We ran PBEsol + Landauer transport on Ag at the Σ11 (113)[1-10] symmetric tilt grain boundary in fcc Rh (substituting for Rh, 2.78 solute atoms per nm²) (remark: the same calculation in r2SCAN missed its lab check on pure metals' clean boundaries; may not be converged) and found that its ΔRA relative to the clean boundary is 0.124 fΩ m², its area-normalized resistance is 0.325 fΩ m², its electron reflection coefficient R (mean) is 43.2 % and its area-normalized Landauer conductance is 1.331 ×10¹⁵ S/m².
When diffusion of the interstitial F along the coincidence interface of RuAl(110) with Ti-terminated TiN(111) (near-coincidence 13:21 cell, rotated through 11.3°, TiN layer under 1.7% and -1.2% in-plane strain) is calculated with DFT-r2SCAN (remark: this method missed its lab check; an idealized interface), the segregation energy relative to the same defect in bulk RuAl (negative = favourable) is -3.17 eV.
We ran DFT-HSE06 on the tin-oxygen pair (Sn_Si–Oᵢ) in alpha-quartz silica (P3₂21) (lowest-energy configuration for each charge state) (remark: not checked against measurements) and found that its V_rel (q = +2, E_F = VBM) is 19.3 Å3 and its Ω_rel for q = +2 with E_F at the conduction-band minimum is 52.9 Å3.
We ran HSE06-D3(BJ)//r2SCAN+rVV10 on the reaction O-H* + Zr(NMe2)4 → O-Zr(NMe2)3* + HNMe2 (first ligand exchange) on OH/H-terminated Si(100)-(2×1) (one of each per dimer, all OH on the same side of the dimer row) (simulation cell of area 1.18 nm²) (remark: r2SCAN+rVV10 missed its lab check on barriers; no saddle was found; other bonds change too; the barrier from the intact adsorbed state is unknown) and found that its overall activation energy (maximum energy increase from any state to any later state, including desorption) is 1.17 eV.
When a zinc dopant on a silicon site (ZnSi) in 3C-silicon carbide (3C polytype, charge -1, spin 1/2, about C3v symmetry, nucleus: C with 4 Si at 1.88 to 1.90 Å, 2.93 Å from the atom with the most spin, mean of 3 alike) is calculated with DD-PBE0 on HSE06 geometries, the isotropic HFCC for ¹³C is 12.2 MHz, the anisotropic ¹³C HFC A_aniso (A∥ = A_iso + 2A_aniso) is 5.05 MHz and the local spin population from Voronoi analysis is 0.046 electrons.
When the aqueous cleavage of the Si-H bond of SiH-H on an edge of a ten-atom cage cut from silicon and capped with H, as on a (100) face (a cluster model of silicon) by F⁻ with NH4⁺ (adduct-free direct pathway, 1 M etchant as a preformed complex, 3 added explicit waters) is calculated with ωB97M-V/SMD//B3LYP-D4 (remark: this method missed its lab check), the ΔG(separated reactants → reactant complex) at 25 °C is 27.8 kJ/mol, the G(TS) − ΣG(isolated reactants) at 25 °C for Si–F formation and Si–H scission with H transfer is 96.0 kJ/mol and the G(product complex) − G(separated reactants) at 25 °C is -17.5 kJ/mol.
When tantalum atoms randomly occupying titanium lattice sites in titanium nitride (Fm3̄m) (12.0 defects per 100 lattice sites, i.e. 24% of the Ti sublattice, static lattice, directionally averaged) is calculated with r2SCAN + Kubo-Greenwood on PBEsol geometries (remark: spin-orbit coupling, which is left out, could raise it), the residual resistivity ρ_0 is 3.9 μΩ·cm and the ratio of residual resistivity ρ_0 to defect content is 0.32 μΩ cm per % of sites.
When Si on Hf's site next to interstitial H in HfO2 (Pca21) (charge 0, spin 1/2, about C1 symmetry, nucleus: Hf with 7 O at 2.09 to 2.28 Å, 3.29 Å from the atom with the most spin) is calculated with PBEsol on HSE06 geometries (remark: this charge is never the stable one; the electron may be partly the host's own), the local spin population from Voronoi analysis is 0.005 electrons.